formula, space group, case, theory, remark, result
hcp Ru(0001) / Ta-terminated CuAl2-type Ta2Si(110) junction, -, "listed bottom to top, common cell with 13:4 surface unit cells, peak strain 1.8%, successive crystals' close-packed directions rotated 15°", PBEsol with spin–orbit coupling + Landauer transport, the same calculation in r2SCAN missed its lab check on sharp joins of pure metals; an idealized interface; may not be converged; a lower structure may exist, RA 4.38 fΩ m²; mean electron reflectivity seen from the lower Ru 90.4 %; mean electron reflection probability for incidence from the upper Ta2Si 46.7 %; specific Landauer conductance (per unit area) 0.1567 ×10¹⁵ S/m²
adsorbate-free Ru (0001) facet, -, "N atom (bonded to 2 C and Sn; one of 2 alike) of intact adsorbed Sn(NMe2)4, adsorbate coverage of 0.99 per nm²", RPBE ΔSCF on r2SCAN+rVV10 geometries, "not checked against measurements; partly dissociated, with a bond stretched by over 18%; at best metastable, as a reacted form is lower", N 1s binding energy shift with respect to N bound to 2 C and one Sn in gas-phase TDMASn after adding the work function of the adsorbate-free surface -1.17 eV
hydroxylated monoclinic HfO2(-111) slab carrying 2.3 bridging and 2.3 terminal OH groups per square nanometer, -, "band of the O-C stretch of CH3 bonded to O (the lower in wavenumber of 2 such; 2 modes per cell) at the reacting site after the step O-H* + Hf(OMe)4 → O-Hf(OMe)3* + MeOH, 1.3 nm² surface cell", r2SCAN+rVV10, not checked against measurements; the product may have lower forms, IR intensity per cell from the dynamic dipole normal to the surface 25 km/mol
electron-impact dissociative attachment of SiFCl2I gas forming SiCl2I and F⁻, -, -, CCSD(T)//ωB97X-D3(BJ), not checked against measurements, thermodynamic energy threshold E_thr at 0 K 3.15 eV
CH2(ads) → CH(ads) + H(ads) on Si-terminated tetragonal MoSi2(112), -, -, harmonic transition-state theory on rev-vdW-DF2, this method missed its lab check on barriers, log₁₀ of the forward rate constant k_f (s⁻¹) at 200 °C 6.7; log₁₀ of the forward rate constant k_f (s⁻¹) at 300 °C 7.8; log₁₀ of the forward rate constant k_f (s⁻¹) at 400 °C 8.6
amorphous SiO2 of low density, -, "reaction Si-O + HF → Si-F + H-O of one molecule with one Si-O bond, at one 1.62 Å bond picked for a low transition state, with the attacked Si bonded to 4 O, and the leaving O to 2 Si at an angle of 129° to the bond", PBE0-D3(BJ) on r2SCAN+rVV10 geometries, the same calculation in r2SCAN+rVV10 missed its lab check on reaction energies; the glass is a bond-switching model; the attacked bond doesn't fully break, ΔE_r with respect to the isolated gas molecule and the empty glass host (exothermic if < 0) 0.05 eV
amorphous In2O3, -, "O atom (bonded to 4 In; 3.53 Å from the defect) at interstitial H (charge -1; as a hydroxyl; nearest metals In at 2.9 Å, In at 2.9 Å, In at 2.9 Å, In at 3.0 Å and In at 3.0 Å)", HSE06 on r2SCAN geometries, "such values missed their lab check; a learned potential made the glass; it may ionize in a larger cell; metals trap two of the electrons, and in HSE06 such forms are almost never as stable as charge +1; includes a lasting rearrangement of the glass", ¹⁷O QCC (C_Q) -2.13 MHz
"1,3-cyclohexadiene molecule adsorbed on the (321) surface of molybdenum", -, "chd: 1,3-cyclohexadiene", detailed balance with unit sticking on optB88-vdW//rev-vdW-DF2, the same calculation in rev-vdW-DF2 missed its lab check on binding energies, log10 k_des (s⁻¹) at 200 °C -12.7; log10 k_des (s⁻¹) at 300 °C -7.4; log10 k_des (s⁻¹) at 400 °C -3.8
"aqueous conversion of [Mn(NH3)(OH)(H2O)4]²⁺ (octahedral, quintet) to [Mn(NH3)(OH)(H2O)3]²⁺ (square pyramidal, quintet)", -, atom balance closed with H2O(liq), r2SCAN-D4/SMD//B3LYP-D4 with no outer waters, not checked against measurements, standard Gibbs free energy change at 25 °C 20.9 kJ mol⁻¹
HfZrO4, Pc, "interstitial N, polar orthorhombic phase, Hf and Zr in alternate (001) planes, charge +1, atom: O with 1 N at 1.41 Å, 2 Zr at 2.13 to 2.26 Å and 1 Hf at 2.62 Å, 1.4 Å from the defect", PBEsol ΔSCF on r2SCAN geometries, such values missed their lab check, O 1s core-level shift relative to the same site in the perfect crystal 2.31 eV; O 1s core-level shift with respect to the site-averaged pristine bulk value 2.09 eV
gas-phase dissociative ionization e⁻ + TiCp(NMe2) → TiCp + NMe2⁺ + 2 e⁻, -, -, B2GP-PLYP-D3(BJ)//ωB97X-D3(BJ), "not checked against measurements; a ground state's spin is unsure; the ion is taken intact, though it has a lower isomer", thermodynamic energy threshold E_thr at 0 K 12.51 eV
C14 ZrAl2, -, -, r2SCAN+rVV10//rev-vdW-DF2, not checked against measurements, harmonic ΔG of formation at 200 °C -0.584 eV per atom; harmonic ΔG of formation at 300 °C -0.577 eV per atom; harmonic ΔG of formation at 400 °C -0.570 eV per atom